| Crystal | Symmetry | Theory | Result |
|---|---|---|---|
| EuTiO3Br | C2/m | DFT (r2SCAN) | density of states effective mass for electrons 4.8 m0; effective conduction band density of states (300 K) 2.7e+20 cm^-3; energy of the next same-spin conduction band above the lowest conduction band 0.01 eV; exchange splitting between the conduction band minima of the two spin channels 2.82 eV; effective hole mass 3.7 m0; m_h* (DOS) 4.5 m0 |
| lead mercury selenide (Pb4HgSe5) | I4/mmm | r2SCAN+rVV10 | imaginary part of the interband dielectric function at 0.5 eV 0.30; imaginary part of the interband dielectric function at 0.75 eV 0.12; imaginary part of the interband dielectric function at 1 eV 1.0; imaginary part of the interband dielectric function at 1.25 eV 3.4; imaginary part of the interband dielectric function at 1.5 eV 7.3; imaginary part of the interband dielectric function at 2 eV 20 |
| cesium lithium vanadium chloride (CsLiVCl6) | P312 | r2SCAN+U+rVV10 | hull distance 61 meV/atom; density 2.54 g/cm³ |
| Na4CrTi3S8 | R3m | DFT (r2SCAN) | effective valence band density of states (300 K) 4.4e+20 cm^-3; valence-band separation E_v1 − E_v2 within the VBM spin channel 0.00 eV; absolute energy difference between the majority- and minority-spin VBMs 1.27 eV |